Computed values

formula, space group, theory, formation energy referenced to the Fm-3m phases of RbH and CsH [meV per atom]
ordered Cs0.5Rb0.5H, "P4/mmm, no. 123", optB88-vdW, 14.33